DFT results

Task: estimate the DFT (PBEsol) result for CsInI2 (R-3m).
Answer: bulk modulus 14 GPa

Task: estimate the DFT (LDA) result for ZrNiCuSi2 (I-4m2).
Answer: bulk modulus 185 GPa

Task: estimate the MACE-MPA-0 (machine-learned potential) result for InGa2Al3As4BiSb (Cm).
Answer: bulk modulus 52 GPa

Task: estimate the DFT (PBEsol) result for CdZn3Te3Se (Pmm2).
Answer: bulk modulus 50 GPa

Task: estimate the DFT (r2SCAN) result for ordered Sr0.5Ca1.5Bi3 (C2).
Answer: bulk modulus 40 GPa

Q: What does DFT (PBEsol) give for LiAgAl2Te4 (I-4)?
A: The bulk modulus is 38 GPa.

Task: estimate the DFT (PBEsol) result for LaLuNSeF (C2/m).
Answer: bulk modulus 65 GPa

Q: What does PET-MAD-S 1.6 (machine-learned potential) give for Zr2PtCuAl4 (Amm2)?
A: The bulk modulus is 126 GPa.

Task: estimate the DFT (LDA) result for In2CF2 (P-3m1).
Answer: bulk modulus 137 GPa

Task: estimate the DFT (PBEsol) result for SrMnCoP2 (I-4m2).
Answer: bulk modulus 96 GPa

Q: What does PET-MAD-S 1.6 (machine-learned potential) give for RbCdBiF6 (P312)?
A: The bulk modulus is 25 GPa.

Q: What does DFT (PBEsol) give for Bi2SeO6 (Ccce)?
A: The bulk modulus is 114 GPa.

Q: What does MACE-MPA-0 (machine-learned potential) give for MnFePtGa (F-43m)?
A: The bulk modulus is 165 GPa.

Task: estimate the DFT (PBEsol) result for AuSbO2 (P21/m).
Answer: bulk modulus 48 GPa

Q: What does DFT (PBEsol) give for ordered SrAs0.25P2.75 (P1)?
A: The bulk modulus is 41 GPa.

Q: What does DFT (PBEsol) give for TlSe-type KInS2?
A: The bulk modulus is 27 GPa.